Computed values

formula & space group & case & method & remark & result \\
\hline
otherwise adsorbate-free Ge(001)-(2×1) & - & reaction F* + H* → HF(g) (recombinative desorption) at neighbouring atoms of two dimers in one row (Ge-F and Ge-H), 2.56 nm² cell & transition-state theory on r²SCAN+rVV10 & this method missed its lab check on barriers & log10 of the rate constant of crossing the barrier in s⁻¹ (300 °C) -1.1; log10 of the rate constant of crossing the barrier in s⁻¹ (400 °C) 1.0; log10 of the rate constant of crossing the barrier in s⁻¹ (500 °C) 2.6 \\
splitting of CH3C(CH2)N* into CH3CN* and CH2* on the silicon-terminated (111) face of CoSi2 already carrying 5.4 adsorbed nitrogen atoms per square nanometer & - & 1.12 nm² cell & RPBE//rev-vdW-DF2 & not checked against measurements; the surface itself rearranges; the layer rearranges into a lower form than its reference; the layer has a lower arrangement that the search missed; may include a further rebuilding of the surface; the layer is metastable & reaction energy (each species adsorbed separately) 1.25 eV \\
wurtzite GaN co-doped with Sr (8.33% of cation sites) and Sn (8.33% of cation sites) & - & stress-free, one quasi-random Ga40Sr4Sn4N48 cell & GGA-PBEsol & not checked against measurements & electromechanical coupling kt² 1.7 % \\
reaction Cu(P(CH3)3)(Cp)* → Cu(cyclo[CCHCHCHCH])(P(CH3)3)* + H* on Cu(111) & - & - & RPBE//rev-vdW-DF2 & - & energy of the transition state relative to the gas-phase reactant 1.47 eV \\
amorphous InZnO_x (In/Zn = 2/1) & - & O atom (bonded to 4 In; 3.84 Å from the defect) at an O vacancy holding two H (charge +2; as one H on metal and a hydroxyl; the missing O was bonded to 3 In and 1 Zn; nearest metals In at 2.1 Å, In at 2.1 Å, In at 2.6 Å, Zn at 2.9 Å and In at 3.2 Å) & HSE06 on r²SCAN geometries & such values missed their lab check; a learned potential made the glass; the sign means little, as η is near 1 & quadrupole coupling C_Q of ¹⁷O -1.96 MHz \\
TiC & No. 225 & interstitial indium & optB86b-vdW on r²SCAN geometries & not checked against measurements; it pushes an atom of C off its site & solution energy (against bulk In) 8.92 eV \\
gaseous Ti(MeCp)H3 & - & name: trihydrido(methylcyclopentadienyl)titanium & binary-encounter-Bethe (BEB) theory on Hartree-Fock orbitals with an ωB97M-V threshold & not checked against measurements & electron-impact ionization rate coefficient (Maxwellian electrons, kT = 2 eV) 4.8e-16 m³/s; electron-impact ionization rate coefficient (Maxwellian electrons, kT = 3 eV) 3.8e-15 m³/s; electron-impact ionization rate coefficient (Maxwellian electrons, kT = 5 eV) 2.4e-14 m³/s; electron-impact ionization rate coefficient (Maxwellian electrons, kT = 10 eV) 1.2e-13 m³/s \\
wurtzite GaN & No. 186 & lithium substitutional on gallium adjacent to interstitial fluorine, charge -2, spin 1/2, about Cs symmetry, nucleus: Ga with 4 N at 1.95 to 1.97 Å, 2.66 Å from the atom with the most spin & PBEsol on HSE06 geometries & the isotropic part lacks core polarization & isotropic ⁶⁹Ga hyperfine coupling a -17.6 MHz; axial ⁶⁹Ga hyperfine coupling b (A∥ = a + 2b) 1.08 MHz \\
amorphous GaZnO_x (Ga/Zn = 1/1) & - & Zn atom (with a share of the trapped electrons; neighbours O at 1.95, 1.96 and 2.50 Å; nearest metal Ga at 2.34 Å; 2.27 Å from the defect) at interstitial H (charge -1; as a hydroxyl; nearest metals Zn at 2.2 Å, Zn at 2.3 Å, Zn at 2.4 Å, Zn at 2.5 Å and Zn at 2.8 Å) & LAK ΔSCF on r²SCAN geometries & not checked against measurements; a learned potential made the glass; metals trap two of the electrons; includes a lasting rearrangement of the glass; without the cell's charged background, about 0.2 eV higher per unit of positive charge & core-level Zn 2p binding-energy shift (relative to its element's mean in the defect-free film) 0.26 eV \\
an intermediate of the gas-phase ligand exchange TaBr5 + TiCl4 → TaBr4Cl + TiBrCl3 & - & singlet, with both the old and the new bonds & PW6B95-D3(BJ)//ωB97X-D3(BJ) & not checked against measurements & enthalpy at 298 K relative to the separated reactants -50.9 kJ/mol \\
BaTiO3 & No. 99 & tetragonal perovskite structure, in tension along [101], other stresses relaxed & GGA-PBEsol & the same calculation in r2SCAN missed its lab check; in r2SCAN the structure is unstable, or nearly so, even before it's strained; the functionals may not fail in the same way; earlier instabilities weren't tested; the crystal gives way abruptly & ideal tensile strength (first peak of the true stress) 9.51 GPa \\
amorphous In-Ga oxide (In:Ga = 1:5) & - & Ga atom (bonded to 5 O; 3.52 Å from the defect) at an O vacancy (charge 0; the missing O was bonded to 3 Ga; nearest metals Ga at 1.7 Å, Ga at 2.2 Å, Ga at 2.2 Å, Ga at 3.4 Å and Ga at 3.5 Å) & HSE06 on r²SCAN geometries & such values missed their lab check; a learned potential made the glass; includes a lasting rearrangement of the glass & quadrupole coupling C_Q of ⁷¹Ga 12.8 MHz \\
MgZn3Se4 & No. 215 & fluorine substitutional on selenium, an ordered alloy & DD-RSH-CAM & this method missed its lab check & highest stable charge 1 e; lowest stable charge -1 e \\
Re & No. 194 & free-standing 1.34 nm thick (0001) film, 6 atomic layers & PBEsol on rescaled r²SCAN geometries & not checked against measurements & excess energy over the bulk crystal (0 K) 0.402 eV/atom; excess energy per nominal surface area (0 K) 2.95 J/m² \\
ZrSi2 & No. 63 & ruthenium diffusing by the vacancy mechanism, on Zr's site, paired with a vacancy of Zr, axes c < a < b & PBEsol on r²SCAN geometries & the same calculation in r2SCAN missed its lab check & activation energy of diffusion at a fixed vacancy concentration 3.60 eV \\
2H-WS2 & P63/mmc & N on S's site next to Ta on W's site, 2H polytype, at the measured lattice, charge 0, Cs symmetry, local vibrational mode: the 3rd highest of 4 & r²SCAN & - & harmonic wavenumber 586 cm-1; harmonic wavenumber (¹⁵N in place of ¹⁴N at the defect's N) 567 cm-1 \\
amorphous InGaO_x (In/Ga = 2/1) & - & O atom (bonded to 3 In and 1 Ga at 1.91 to 2.30 Å), defect-free, quenched sample 5 & r²SCAN with semicore states & such values missed their lab check; a learned potential made the glass & quadrupole coupling C_Q of ¹⁷O -3.58 MHz \\
initially bare monoclinic WO3(001), after replacing 2.8 O per nm² by 2 Cl each & - & 1.08 nm² cell & r²SCAN+rVV10 & from a provisional projection & mean ICOHP of the intact back bonds to O before the modification (surface W bonded to 1 Cl of the added atoms) -6.62 eV; mean ICOHP of the intact back bonds to O after the modification (surface W bonded to 1 Cl of the added atoms) -6.82 eV \\
ZnO (P63mc) with P on 2.78% of the Zn sites (1.2×10²¹ cm⁻³) & - & periodic array of neutral dopants, at the undoped r2SCAN lattice, site symmetry m, no spin-orbit coupling & TASK on r²SCAN geometries & the same calculation in HSE06 missed its lab check; another form is close in energy, and other methods may prefer it & optical effective mass along c (undoped host with as many electrons in rigid bands) 0.447 m_e; optical effective mass perpendicular to c (undoped host with as many electrons in rigid bands) 0.467 m_e \\
rutile TiO2 & P42/mnm & Fe on Ti's site, net spin 3 μB at charge +1 and 4 μB at charge 0 & DD-r²SCAN & one charge is never the lowest (negative U); the spin is unsure; depends on the cell's size; the host also self-traps holes; from an extrapolated curve; such barriers missed their lab check, and real ones can be far lower & classical capture barrier from the configuration-coordinate curves (hole capture at charge 0) 0.07 eV; Marcus capture barrier (hole capture at charge 0) 0.08 eV \\
the reaction Co(CH3N(CH2)CH2CH2N(CH3)CH3)* → Co* + CH3N(CH2)CH2CH2N(CH3)CH3* on Al/Co-terminated CoAl(110) precovered with 2.2 I per nm² & - & 0.91 nm² cell & r²SCAN+rVV10//rev-vdW-DF2 & this method puts whole depositions too far uphill; the energy of spin polarization is rev-vdW-DF2's; the slab's lower magnetic state isn't used & reaction energy (each species adsorbed separately) 0.73 eV \\
MFM capacitor at V = 0 (film: Pca21 Hf0.5Zr0.5O2 (111), both electrodes: Ru (0001)) & - & 6 cation planes thick, ordered alloy, hcp Ru strained to fit the film, abrupt single-domain model, polarization counted from cubic fluorite, with Pt in place of the metal of the electrode's first plane at its top interface, polarized toward the top interface, at the interface that the polarization points away from & r²SCAN+rVV10 & not checked against measurements & distance from the film's outermost cations to the electrode's first plane 2.89 Å; buckling of the electrode's first plane 0.15 Å; Bader charge of the nearer half of the electrode 1.25 e/nm²; mean Bader charge of the film's outermost O -1.24 e; greatest height of the film's O beyond its outermost cations 0.98 Å \\
a-InGaZnO (In:Ga:Zn = 10:1:1) & - & O atom (bonded to 2 In and 1 Ga; 3.68 Å from the defect) at an O vacancy holding one H (charge -1; as H on metal; the missing O was bonded to 3 In and 1 Ga; nearest metals In at 1.8 Å, Ga at 1.9 Å, In at 2.4 Å, In at 2.8 Å and In at 3.4 Å) & HSE06 on r²SCAN geometries & such values missed their lab check; a learned potential made the glass; it may ionize in a larger cell; metals trap two of the electrons, and in HSE06 such forms are almost never as stable as charge +1 & quadrupole coupling C_Q of ¹⁷O 5.72 MHz \\
surface reaction CH3_ads → CH2_ads + H_ads on single-crystal Ir(100) & - & - & RPBE//rev-vdW-DF2 & - & activation barrier from the adsorbed reactant 0.15 eV \\
amorphous InZnO_x (In/Zn = 1/2) & - & O atom (bonded to 1 In and 3 Zn; 3.71 Å from the defect) at an O vacancy (charge +2; the missing O was bonded to 4 Zn; nearest metals Zn at 2.0 Å, Zn at 2.4 Å, Zn at 2.8 Å, Zn at 2.8 Å and Zn at 3.1 Å) & r²SCAN & such values missed their lab check; a learned potential made the glass; includes a lasting rearrangement of the glass; the sign means little, as η is near 1 & quadrupole coupling C_Q of ¹⁷O -2.58 MHz; field-gradient asymmetry η 0.95 \\
amorphous InGaO_x (In/Ga = 3/1) & - & In atom (bonded to 5 O; 3.75 Å from the defect) at an O vacancy holding two H (charge 0; as two H on metals; the missing O was bonded to 2 In and 2 Ga; nearest metals Ga at 1.8 Å, In at 2.3 Å, Ga at 2.5 Å, In at 2.6 Å and Ga at 3.5 Å) & HSE06 on r²SCAN geometries & such values missed their lab check, which had only other elements; a learned potential made the glass & quadrupole coupling C_Q of ¹¹⁵In -265 MHz \\
rutile SnO2 & No. 136 & chlorine substitutional on oxygen, charge +1, no free-carrier scattering, 1e20 defects/cm³ & HSE06 (partly with r²SCAN force constants) + T-matrix and Boltzmann transport & the same calculation in r2SCAN missed its lab check on dopants that give free carriers; the defect's scattering is probably a little low; rough, as an atom is too loosely held to be harmonic & mean phonon-defect scattering rate (1.5 THz) 1.2 ns⁻¹; mean phonon-defect scattering rate (2 THz) 2.6 ns⁻¹; mean phonon-defect scattering rate (3 THz) 45 ns⁻¹; mean phonon-defect scattering rate (4 THz) 41 ns⁻¹; mean phonon-defect scattering rate (6 THz) 56 ns⁻¹; mean phonon-defect scattering rate (8 THz) 75 ns⁻¹ \\
anatase TiO2 with 1 Zn for Ti and 2 F for O in 16 formula units & - & lowest arrangement found, stress-free, space group P-4m2 & r²SCAN+rVV10 & not checked against measurements & share of O in the valence band edge 0.81; share of Zn in the valence band edge 0.14; share of Ti in the valence band edge 0.05; share of Ti in the conduction band edge 0.97 \\
MFM capacitor at V = 0 (film: Pca21 HfO2 (001), both electrodes: Mo (110)) & - & 8 cation planes thick, bcc Mo strained to fit the film, abrupt single-domain model, polarization counted from cubic fluorite, with 1 O removed for each outermost cation at its top interface, at the top electrode & PBEsol on r²SCAN+rVV10 geometries & the same calculation in r2SCAN+rVV10 missed its lab check; includes any change in the interface's bonding & change in the electron barrier on polarization switching (pointing away from the electrode minus toward it) 0.87 eV \\
adsorbed IrCl(CO)3 on IrAl(110) (mixed Al/Ir termination, CH3 precoverage 5.9 nm⁻²) & - & 1.02 nm² cell & r²SCAN+rVV10//rev-vdW-DF2 & the same calculation in rev-vdW-DF2 missed its lab check on clean surfaces; an adsorbed state may be short-lived; it may split as it lands & change in adsorption energy from the clean surface (positive if weaker) 0.27 eV \\
NiHCl adsorbed on Al-terminated NiAl(100) & - & - & rev-vdW-DF2 & - & shortest bond from adsorbate Ni to surface Al 2.35 Å; shortest bond from adsorbate Ni to surface Ni 2.73 Å; shortest bond from adsorbate Cl to surface Al 2.28 Å; shortest bond from adsorbate H to surface Al 1.74 Å; Ni-Cl bond length within the adsorbate 2.34 Å; Ni-H bond length within the adsorbate 1.65 Å \\
anatase TiO2 supercell of 16 formula units with 1 Ti replaced by B and 1 H added interstitially & - & lowest arrangement found, stress-free, space group P1 & GGA-PBEsol & not checked against measurements & lowest zone-center optical phonon (49-atom cell, no LO-TO splitting) 66 cm-1; highest zone-center optical phonon (49-atom cell, no LO-TO splitting) 2671 cm-1 \\